First-principles data

the gas-phase dissociative electron attachment e⁻ + HfMeCl → HfMe + Cl⁻ was studied in ωB97M-V//ωB97X-D3(BJ) (remark: not checked against measurements), where its thermochemical threshold at 0 K equals 1.59 eV.

Sulfur diffusing interstitially in TiSi₂ in Fddd (at rest S takes a site of Si and pushes that atom out, with a the shortest axis and c the longest, in the slowest direction, along [100]) was studied in PBEsol + harmonic transition-state theory on rescaled r2SCAN geometries and vibrations (remark: not checked against measurements; most of the impurity would be trapped at vacancies, so a measured diffusivity would be lower), where its log10 diffusivity (m²/s, T = 100 °C) equals -20.5, its log10 diffusivity (m²/s, T = 400 °C) equals -14.4, its log10 diffusivity (m²/s, T = 800 °C) equals -11.6, its effective activation energy of diffusivity, −kB d(ln D)/d(1/T), at 400 °C equals 1.02 eV and its log10 of the diffusion pre-exponential factor D0 (m²/s) at 400 °C equals -6.8.

Within r2SCAN+rVV10//rev-vdW-DF2, C₂H₄ on Al/Co-terminated CoAl(110) (remark: the same calculation in rev-vdW-DF2 missed its lab check on binding energies; the slab's lower magnetic state isn't used) is found to have an adsorption Gibbs free energy ΔG_ads(T, p) at T = 200 °C and p = 10 Pa, harmonic approximation of -0.46 eV, an adsorption Gibbs free energy ΔG_ads(T, p) at T = 300 °C and p = 10 Pa, harmonic approximation of -0.20 eV and an adsorption Gibbs free energy ΔG_ads(T, p) at T = 400 °C and p = 10 Pa, harmonic approximation of 0.06 eV.

A substitutional tantalum impurity at the boron site (TaB) in h-BN was studied in r2SCAN+rVV10, where its tantalum Bader net charge at a total defect charge of +2 equals 2.54 e, its tantalum Bader net charge at a total defect charge of +1 equals 2.23 e, its tantalum Bader net charge at a total defect charge of 0 equals 2.00 e, its tantalum Bader net charge at a total defect charge of -1 equals 1.89 e and its tantalum Bader net charge at a total defect charge of -2 equals 1.76 e.

electron-impact ion-pair formation of Ba⁺ and H⁻ from gas-phase BaH was studied in CCSD(T)//ωB97X-D3(BJ) (remark: not checked against measurements), where its thermochemical threshold at 0 K equals 6.43 eV.

ZrCl₄ on amorphous SiO₂ (4.1 F per nm²) (coverage 0.69 per nm², intact) was studied in HSE06-D3//r2SCAN+rVV10 (remark: not checked against measurements; one small patch, and a learned potential made the glass; the surface is metastable, as it has a lower form), where its electronic adsorption energy ΔE_ads, exothermic negative equals -0.77 eV.

Within harmonic transition-state theory on RPBE//rev-vdW-DF2, CH₂CCHCHCHCHCC(ads) → CH₂CCHCH(ads) + CHCHCC(ads) on PtSi(011) with Si termination, axes b < a < c (remark: a much lower path may exist) is found to have a log10 of the forward rate constant in s⁻¹ at 200 °C of -13.1, a log10 of the forward rate constant in s⁻¹ at 300 °C of -8.7, a log10 of the forward rate constant in s⁻¹ at 400 °C of -5.6 and a base-10 logarithm of the per-site reverse rate constant in s⁻¹ at 300 °C and unit coverages of -11.2.

layered hexagonal (held flat) AlN with Mg on 16.7% of the cation sites and Si on 16.7% of the cation sites (stress-free, one quasi-random Al32Mg8Si8N48 cell) was studied in r²SCAN (remark: not checked against measurements), where its energy above the wurtzite phase equals 252.4 meV per formula unit.

Within optB88-vdW//rev-vdW-DF2, loss of a C atom from CH₂C* to the Ru(10-11) surface, leaving CH₂* + C* (remark: the same calculation in rev-vdW-DF2 missed its lab check) is found to have an activation energy from the adsorbed reactant of 1.19 eV.

Within LDA, the tetragonal polymorph of Hf₀.₅Zr₀.₅O₂ (P42/nmc) (clamped to the polar phase's (001) plane at -1% biaxial strain, in its own lowest orientation, one quasi-random Hf16Zr16O64 cell) (remark: not checked against measurements) is found to have a tr(ε∞)/3 of 5.40.

the Rh(PF₃)⁺ + Cl + 2e⁻ channel in electron ionization of gaseous RhCl(PF₃) was studied in CCSD(T)//ωB97X-D3(BJ) (remark: not checked against measurements; a ground state's spin is unsure), where its thermochemical threshold at 0 K equals 10.98 eV.

the reaction SiOC(CH3)(CHC(CH3)(O))* → acac* + Si* on Ni/Si-terminated NiSi(111) (acac: acetylacetonate) was studied in harmonic transition-state theory on rev-vdW-DF2 (remark: this method missed its lab check on barriers; the surface itself rearranges; the barrier may be too low, as DFT didn't follow the whole path), where its log10 of the forward rate constant in s⁻¹ at 200 °C equals 8.2, its log10 of the forward rate constant in s⁻¹ at 300 °C equals 8.9, its log10 of the forward rate constant in s⁻¹ at 400 °C equals 9.5 and its base-10 logarithm of the per-site reverse rate constant in s⁻¹ at 300 °C and unit coverages equals 3.7.

Within r²SCAN, an O atom (bonded to 1 In and 2 Ga; 2.67 Å from the defect) at an O vacancy holding one H (charge -1; as H on metal; the missing O was bonded to 2 In, 1 Ga and 1 Zn; nearest metals Zn at 1.6 Å, In at 2.0 Å, In at 2.7 Å, Ga at 3.3 Å and Zn at 3.4 Å) in a-InGaZnO₄ at a low density of 5.53 g/cm³ (remark: not checked against measurements; a learned potential made the glass; metals trap two of the electrons, and in HSE06 such forms are almost never as stable as charge +1; includes a lasting rearrangement of the glass; without the cell's charged background, about 0.2 eV higher per unit of positive charge; with the core hole its sign may differ) is found to have an O 1s binding energy shift in the initial-state approximation, relative to the O mean in the pristine film of 0.26 eV and an O 1s binding energy shift in the initial-state approximation, relative to the same atom without the defect of -0.12 eV.

Within LC-ωPBE-D3(BJ)/SMD//B3LYP-D4, aqueous-phase Si–N bond cleavage by H2O in the silicon nitride model cluster Si(NH₂)₂F-NHSiH₃ (no further explicit waters, etchant at 1 mol/L, associative path) (remark: this method missed its lab check; the change with temperature is unreliable; probably overstates the barrier, as another protonated group would leave first; ωB97M-V's Si-N barriers are far below those from measured etch rates) is found to have a log10 of the pseudo-first-order Eyring rate constant per bond in s⁻¹ at 80 °C in pure water of -4.0 and a log10 of the pseudo-first-order Eyring rate constant per bond in s⁻¹ at 160 °C in pure water of -0.9.

Within PBE0-D3(BJ)//ωB97X-D3(BJ), the reactant complex of the gas-phase abstraction Ru(PhEt)(chd) + OH → Ru(cyclo[C(CHCH3)CHCHCHCHCH])(chd) + H2O (doublet; PhEt: ethylbenzene, chd: 1,3-cyclohexadiene) (remark: not checked against measurements) is found to have a H_rel (298 K, separated reactants as zero) of -131.9 kJ/mol.

CHCHCHCC(a) → CHCHCC(a) + CH(a) at the Al-terminated Al₃Ta(110) surface was studied in harmonic transition-state theory on optB88-vdW//rev-vdW-DF2 (remark: the same calculation in rev-vdW-DF2 missed its lab check on barriers), where its log10 of the forward rate constant in s⁻¹ at 200 °C equals -5.0, its log10 of the forward rate constant in s⁻¹ at 300 °C equals -1.9, its log10 of the forward rate constant in s⁻¹ at 400 °C equals 0.3 and its base-10 logarithm of the per-site reverse rate constant in s⁻¹ at 300 °C and unit coverages equals 1.1.

Within HSE06 on r2SCAN+rVV10 geometries, zinc blende Al0.67Sc0.33N with La on 16.7% of the cation sites (stress-free, one quasi-random Al24Sc16La8N48 cell) (remark: not checked against measurements) is found to have a VBM position with the wurtzite VBM as zero, anion-aligned of -0.08 eV and an E_CBM − E_CBM(wurtzite), aligned at the anions of -0.05 eV.

Within ωB97M-V/C-PCM//B3LYP-D4, the aqueous cleavage of the W-O bond of WO2(OH)-OWO2OH (a cluster model of WO3) by HCl (3 further explicit waters, etchant at 1 mol/L, its parts already together, a path on which the metal first binds the new group) (remark: this method missed its lab check; no saddle was found, so a constrained structure stands in for it; in ωB97M-V/SMD it lies below a neighboring minimum, so is no barrier from that side; includes the metal's uptake of water; the metal may hold too few waters; forms with a further bridge, which can be much lower, were left out) is found to have a TS3 free energy vs. free reactants (W-O bond rupture, 25 °C) of -18.2 kJ/mol.

Within HSE06-D3(BJ)//r2SCAN+rVV10, the reaction Ru(cymene)(chd) → Ru(cymene)* + chd (Ru(cymene)(chd) = (1,3-cyclohexadiene)(p-cymene)ruthenium) on amorphous Al₂O₃ with 7.2 OH per 100 Å² of surface (1.11 nm² cell) (remark: r2SCAN+rVV10 missed its lab check on barriers; a lower path may exist; crowded by its periodic images; includes a surface proton's move; one patch of a glass that a learned potential made; the products lie above the transition state; the saddle may be that of another motion; the slab has a lower form) is found to have an activation barrier from the adsorbed state of 1.51 eV.

Within LDA, antipolar orthorhombic (Pbca) Hf₀.₅Zr₀.₅O₂ doped with 6.25 cat.% Ti (clamped to the polar phase's (111) plane at -1% biaxial strain, in its own lowest orientation, one quasi-random Hf15Zr15Ti2O64 cell) (remark: not checked against measurements) is found to have a smallest pseudocubic lattice constant of 4.937 Å, a length of the middle pseudocubic axis of 4.985 Å and a pseudocubic long-axis length of 5.161 Å.

Molybdenum diffusion by exchange with a vacancy in Ta₂N in P-31m (on Ta's site, paired with a vacancy of Ta) was studied in RPBE on r2SCAN geometries (remark: not checked against measurements), where its binding energy of the solute–vacancy pair (positive values mean binding) equals 0.24 eV.

Within harmonic transition-state theory on RPBE//rev-vdW-DF2, the decomposition of adsorbed Al(acac)(N(CH₃)₂)2 to adsorbed Al(N(CH₃)₂)2 and adsorbed acetylacetonate on the Al/Ir-terminated (110) surface of IrAl (acac: acetylacetonate) (remark: the saddle has no imaginary mode on a rigid slab; the barrier may be too low, as DFT didn't follow the whole path; the reactant is unbound in this method, so this means little) is found to have a log10 of the forward rate constant in s⁻¹ at 200 °C of 11.5, a log10 of the forward rate constant in s⁻¹ at 300 °C of 12.2 and a log10 of the forward rate constant in s⁻¹ at 400 °C of 12.7.

the aqueous-phase ligand exchange [Zn(C₂O₄)(H₂O)₄] + C₂O₄²⁻ → [Zn(C₂O₄)₂(H₂O)]²⁻ + 3 H₂O (ligand, in any protonation state: oxalate) was studied in DLPNO-CCSD(T)/CBS//B3LYP-D4 plus ωB97M-V/SMD solvation with no outer waters (remark: the same calculation in ωB97M-V/SMD missed its lab check; the method's mean absolute error on like measurements is 9.5 log units), where its log K for binding at 25 °C equals 13.3.

an isolated Zn⁰–Cd⁰ atom pair (lowest electronic state found, spin-unrestricted) was studied in scalar-relativistic r2SCAN, where its ⟨S²⟩ value at R = 0.35 Å equals 0.00, its ⟨S²⟩ value at R = 0.4 Å equals 0.00, its ⟨S²⟩ value at R = 0.45 Å equals 0.00, its ⟨S²⟩ value at R = 0.5 Å equals 2.01, its ⟨S²⟩ value at R = 0.6 Å equals 2.01 and its ⟨S²⟩ value at R = 0.7 Å equals 2.01.